Computed values

RPBE predicts that Au/Al(111) (single adatom, 1.5% biaxial compression) (remark: not checked against measurements) has an adatom migration barrier for hopping in the most favorable direction of 0.117 eV and an Ea for exchange with a surface atom of 0.631 eV. r2SCAN+rVV10 gives a single Cu adatom on the uncovered anatase TiO2(101) surface (remark: this method missed its lab check on barriers) an adatom migration barrier for hopping in the most favorable direction of 1.145 eV.